Simulation summary

According to ωB97M-V/SMD//B3LYP-D4, the aqueous cleavage of the Si-O bond of Si(CH2Cl)(OH)2-OSiH3 (a cluster model of a low-k film or a silane's monolayer) by H3PO4 (3 additional explicit water molecules, 1 M etchant, associative mechanism) (remark: this method missed its lab check) has an activation free energy at 25 °C (largest rise from the reactants or any earlier minimum) of 82.0 kJ mol⁻¹, a per-bond log10 TST rate (rate in s⁻¹) for 1 M etchant at T = 25 °C of -1.6 and a log k2 (Eyring, per bond, k2 in M⁻¹ s⁻¹, 25 °C, infinite dilution) of -1.6.
According to HSE06 on r2SCAN geometries, silicon (No. 227) (under uniaxial tension along [211], all other stress components relaxed) (remark: on a coarse k-mesh that may miss the band edges) has an Eg at the highest stress reached with r2SCAN of 0.00 eV.
According to HSE06, wurtzite Zn0.67Mg0.33O doped with 8.33% Ca on the cation sites (zero pressure, one Zn28Mg16Ca4O48 SQS, single-domain state) (remark: not checked against measurements) has a C11 of 195 GPa, a C12 of 110 GPa, a C13 of 98 GPa, a C33 of 168 GPa and a C44 of 46 GPa.
At the HSE06 level, an aluminum substitutional on silicon adjacent to oxygen in an interstitial position in beta-silicon nitride (charge +1, spin 1, about C1 symmetry, nucleus: Si with 4 N at 1.72 to 1.74 Å, 3.49 Å from the atom with the most spin) shows a spin-up minus spin-down electron count in the atom's Voronoi cell of 0.005 electrons, a spin-up minus spin-down s occupation in the atom's PAW sphere of -0.002 electrons, an atomic p spin population ρp (PAW sphere) of -0.004 electrons and an atomic d spin population ρd (PAW sphere) of 0.006 electrons.
According to r2SCAN+rVV10, a free-standing (11-20) film of 8 cation layers cut from hexagonal (P-3m1) La2O3 (indices in the a, b, c = 3.9, 3.9, 6.1 Å setting, adsorbate-free) (remark: not checked against measurements) has a mean metal–ligand bond distance ⟨d⟩ in metal layer 1 numbered from the surface and averaged over the two faces of 2.330 angstrom, a mean metal–ligand bond distance ⟨d⟩ in metal layer 2 numbered from the surface and averaged over the two faces of 2.465 angstrom, a mean metal–ligand bond distance ⟨d⟩ in metal layer 3 numbered from the surface and averaged over the two faces of 2.455 angstrom and a mean metal–ligand bond distance ⟨d⟩ in metal layer 4 numbered from the surface and averaged over the two faces of 2.444 angstrom.
According to ωB97M-V/C-PCM//B3LYP-D4 with no outer waters, the reaction [Mn(H2O)6]²⁺ + C3H4N2 ⇌ [Mn(C3H4N2)(H2O)5]²⁺ + H2O in aqueous solution (ligand, in any protonation state: imidazole) (remark: the same calculation in ωB97M-V/SMD missed its lab check) has a log K for binding at 25 °C of 4.5.
According to r2SCAN, Al5Ni2Zr (No. 139) (remark: not checked against measurements) has a SF, summed over both spins of 18.3 Å⁻², an average carrier speed at the Fermi level of 6.03 ×10⁵ m/s and a density of states at the Fermi level of 0.289 states/(eV atom).
According to r2SCAN+rVV10, a free-standing (-111) slab of monoclinic (P21/c) ZrO2 with 10 cation layers (unpassivated) (remark: not checked against measurements) has a mean Bader charge of the cations in cation layer 1, counted inward from the surface and averaged over the two faces of 2.64 e, a mean Bader charge of the cations in cation layer 2, counted inward from the surface and averaged over the two faces of 2.68 e, a mean Bader charge of the cations in cation layer 3, counted inward from the surface and averaged over the two faces of 2.67 e, a mean Bader charge of the cations in cation layer 4, counted inward from the surface and averaged over the two faces of 2.68 e and a mean Bader charge of the cations in cation layer 5, counted inward from the surface and averaged over the two faces of 2.68 e.
At the r2SCAN+rVV10 level, a surface In atom (bonded to 4 O, and to 2 F of the adsorbate; 1.2 Å below the adsorbate-free surface's top heavy atom) beside reacted ClF3 (split into ClF2O (with O from the slab, on In) and F (on In)) on InGaZnO4 (amorphous, 6.9 surface OH per nm²) (coverage = 0.86/nm2) (remark: one small patch, and a learned potential made the glass; the surface is metastable, as it has a lower form; other products may be lower) shows a smallest bond length d(In–O) of 2.05 angstrom, a maximum In–O bond length of 2.41 angstrom, a shortest surface–adsorbate In–F distance of 2.09 angstrom and a longest In–F bond length to the adsorbate of 2.15 angstrom.
At the rev-vdW-DF2 level, the decomposition of surface-bound CH3CH(CH3)OH to surface-bound CH3CH(CH3)O and H on Ir(111) with 11.6 coadsorbed F atoms per nm² (simulation cell of 1.03 nm² in the surface plane) (remark: this method missed its lab check on clean surfaces' barriers; any barrier to entering the layer is left out) shows an apparent activation energy relative to the gas-phase reactant of -0.89 eV.
At the ωB97M-V//ωB97X-D3(BJ) level, the gas-phase dissociation Zr(NEtMe)3⁺ (rearranged) → Zr(NEtMe)2⁺ (rearranged) + NEtMe (remark: not checked against measurements) shows a dissociation energy D_0 of 4.11 eV.
At the harmonic transition-state theory on r2SCAN+rVV10//rev-vdW-DF2 level, CH3CHCH2_ad → CH3CHCH_ad + H_ad on PtSi (011) (Si-terminated, axes b < a < c) (remark: the same calculation in rev-vdW-DF2 missed its lab check on barriers) shows a lg(k_fwd/s⁻¹) at 200 °C of -3.9, a lg(k_fwd/s⁻¹) at 300 °C of -0.9, a lg(k_fwd/s⁻¹) at 400 °C of 1.2, a log10 of the reverse rate constant in s⁻¹ at 300 °C, per site at unit coverages of -1.2 and a log10 of the probability of reaction per surface impingement from the gas at 300 °C of -1.4.
According to optB86b-vdW, an antiparallel PtSe2 homobilayer switching from AbC AcB to AbC BaC stacking by interlayer sliding (εxx = εyy = -4%, atomic planes listed from the bottom, A/B/C for anions and a/b/c for cations) (remark: the same calculation in r2SCAN+rVV10 missed its lab check; sensitive to the choice of valence shells) has a shear domain wall width (Frenkel-Kontorova model) of 2.87 nm.
According to transition-state theory with Eckart tunneling on ωB97M-V//ωB97X-D3(BJ), the gas-phase silylation Ru(dmpd)2 + SiH4 → Ru(SiH3)(dmpd) + Hdmpd (Hdmpd: 2,4-dimethyl-1,3-pentadiene, dmpd: 2,4-dimethylpentadienyl) (remark: not checked against measurements; in ωB97M-V at 300 °C it's limited by the products' separation, so only an upper bound; part of the path wasn't followed, so the barrier may be higher) has a log10 of the per-collision reaction probability at 100 °C in the high-pressure limit of -21.7, a log10 of the per-collision reaction probability at 200 °C in the high-pressure limit of -16.1, a log10 of the per-collision reaction probability at 300 °C in the high-pressure limit of -12.5 and a log10 of the per-collision reaction probability at 400 °C in the high-pressure limit of -10.0.
At the ωB97M-V//ωB97X-D3(BJ) level, the electron-induced cleavage of a free HSCH2CH2SH molecule into neutral CH2CH2SH, the SH⁺ fragment ion and 2 outgoing electrons (parent molecule: 1,2-ethanedithiol) (remark: not checked against measurements) shows a thermodynamic threshold energy at 0 K of 13.53 eV.
According to RPBE ΔSCF on r2SCAN+rVV10 geometries, a C atom (bonded to H and 2 C, and to Mo of the surface) of intact adsorbed CoCp2 on bare Mo(110) (coverage 0.89 per nm²) (remark: its lab check passed, but had no case like this; partly dissociated, with a bond stretched by over 18%) has a BE(C 1s) relative to the Fermi edge with single-line experimental calibration of 283.77 eV.
At the RPBE//r2SCAN+rVV10 level, the reaction Zn(NH3)2* + 2 F* → Zn vacancy + ZnF2(NH3)2(g) at a top Zn atom (originally bonded to 5 F) on ZnF2(110) (1.65 nm² cell) (remark: not checked against measurements; a state may be metastable) shows an energy change on desorption of the etch product of 1.88 eV.
At the RPBE level, interstitial O in Pt (Fm-3m) (in the lowest form on its migration path) (remark: the same calculation in PBEsol missed its lab check) shows an elastic dipole P, with Pij = P δij (positive for expansion of the host) of 19.1 eV.
According to LAK on r2SCAN geometries, 4H-SiC:N (P63mc, [N] = 1.0×10²¹ cm⁻³, 2.08% of C sites) (neutral dopant in a periodic supercell, quasi-cubic site with 4 Si neighbors, undoped r2SCAN lattice parameters, 3m site symmetry, without SOC) (remark: not checked against measurements; another form is close in energy, and other methods may prefer it) has a free-electron count per dopant of 1.
According to RPBE//r2SCAN+rVV10, the reaction 1/2 H2(g) → H(surface) on rearranged clean β-Ga2O3(010) + 20.4 H(ads) per nm² (lateral cell area of 1.37 nm²) (remark: not checked against measurements; a rebuilt layer, which a real surface needn't reach) has an integral reaction energy at this coverage, averaged from zero coverage of -0.07 eV and an average reaction energy from 14.6 per nm² to this coverage of 0.26 eV.
At the rev-vdW-DF2 level, the decomposition of adsorbed cyclo[CH(SiH)CHCHCHCH] to adsorbed cyclo[CH(Si)CHCHCHCH] and adsorbed H on Si-terminated RhSi(011) (MnP structure type, cell axes b < a < c) (remark: not checked against measurements) shows a reaction energy for separately adsorbed reactants and products of 0.32 eV.
According to PBEsol ΔSCF on r2SCAN geometries, a titanium substitutional on silicon in sinoite (disilicon dinitride oxide) (charge 0, atom: Si with 1 O at 1.62 Å and 3 N at 1.72 Å, 3.2 Å from the defect) (remark: such values missed their lab check; the frozen core may make Si's shifts 10 to 20% too large) has a Si 2p core-level shift (CLS) referenced to the ideal bulk crystal of -0.29 eV.
At the rev-vdW-DF2 level, the reaction AlCpI2* → AlCpI* + I* on Al-terminated Al3Ta(110) (remark: this method puts whole depositions too far uphill) shows a reaction energy for separately adsorbed reactants and products of 0.28 eV.
According to binary-encounter-Bethe (BEB) theory on Hartree-Fock orbitals with an ωB97M-V threshold, gaseous Hf(MeCp)2Me (name: methylbis(methylcyclopentadienyl)hafnium) (remark: not checked against measurements; Hartree-Fock's electronic state may differ from DFT's) has a total ionisation cross section σ_ion for 50 eV electrons of 33.4 Å², a total ionisation cross section σ_ion for 70 eV electrons of 35.0 Å², a total ionisation cross section σ_ion for 100 eV electrons of 33.8 Å², a total ionisation cross section σ_ion for 200 eV electrons of 26.5 Å², a total ionisation cross section σ_ion for 500 eV electrons of 15.4 Å² and a total ionisation cross section σ_ion for 1000 eV electrons of 9.31 Å².
According to r2SCAN, Sr and Ti co-doped wurtzite AlN (4.17% and 4.17% of cation sites, respectively) (0 GPa, Al44Sr2Ti2N48 quasirandom supercell, single configuration) has a √(C33^D/ρ) of 10.28 km/s.
At the HSE06-D3//r2SCAN+rVV10 level, SF6 adsorbed on bare GaN(10-10) (coverage 1.01 per nm², intact) (remark: not checked against measurements; at best metastable, as a reacted form is lower in r2SCAN+rVV10) shows an adsorption energy (negative if bound) of -0.31 eV.
At the r2SCAN+rVV10 level, the etch step CH2F2(g) → CH2F (on 1 Hf and 1 O) + F (on 1 Hf) (CH2F2 breaking its C-F bond) on bare a-HfO2 (lateral cell area of 1.19 nm²) (remark: one patch of a glass that a learned potential made) shows a change in zero-point energy from the adsorbed state to the transition state of -0.03 eV, a ΔZPE‡ (separated reactants → TS) of 0.01 eV, a ΔZPE of adsorption before reaction of 0.04 eV and a difference in zero-point vibrational energy between the product and the separated reactants of 0.04 eV.
According to a collision-limit estimate on ωB97M-V//PBE0-D3(BJ), the gas-phase reaction Sn(MeCp)2 → Sn(MeCp) + MeCp (remark: not checked against measurements) has a log10 of an upper bound on the high-pressure rate constant in s⁻¹ at 200 °C of -7.7, a log10 of an upper bound on the high-pressure rate constant in s⁻¹ at 300 °C of -2.7 and a log10 of an upper bound on the high-pressure rate constant in s⁻¹ at 400 °C of 0.7.
According to LC-ωPBE-D3(BJ)/SMD//B3LYP-D4, H2O2 + Y(OH)2(OSi(OH)3)(H2O) → Y(OH)2(OOH)(H2O) + Si(OH)4 in aqueous solution (in pure water, 1 M undissociated molecules, continuum solvation only) (remark: checked against only a few measurements) has a G(products) − G(reactants) at 25 °C of 14.7 kJ mol⁻¹.
At the transition-state theory on ωB97M-V//r2SCAN+rVV10 level, the reaction O-H* + MoO2Cl2 → O-MoO2Cl* + HCl at a full inhibitor layer of trimethoxy(phenyl)silane (bound by SiPh(OMe)3 + H* → SiC8H11O2* + CH4O; 2.1 per nm²) on a-SiO2 with an OH site density of 4.1 sites/nm² (cell footprint 1.45 nm², gas pressure set to 10 Pa) (remark: not checked against measurements; one patch of a glass that a learned potential made; the slab has a lower form; with estimated vibrations) shows an activation energy for reaction out of the adsorbed state from the Arrhenius equation at 400 °C of 0.57 eV, a log10 of the forward rate constant from the adsorbed state (s⁻¹) at 400 °C of 8.9, a log10 of the reverse rate constant in s⁻¹ at 400 °C of 10.3 and a log10 of the reactive sticking probability at 400 °C of -3.1.
At the r2SCAN level, the Cl-for-Si substitution at the CoSi2(111)/3C-SiC(111) coincidence-lattice interface with Si/Si terminations (A = 1.10 nm² per solute, coincidence lattice of 9:13 surface meshes, azimuthal rotation 13.9°, SiC strained by 1.5% and 1.5%) (remark: not checked against measurements; an idealized interface, with no sites tried inside the SiC) shows a segregation energy at the most stable site, relative to a substitutional site in bulk CoSi2 (negative = favorable segregation) of -1.65 eV.
According to B2GP-PLYP-D3(BJ)//ωB97X-D3(BJ), the gas-phase dissociative ionization e⁻ + Ga(SiMe3)Cl2 → GaCl2 + SiMe3⁺ + 2 e⁻ (remark: not checked against measurements) has a thermodynamic threshold energy at 0 K of 9.34 eV.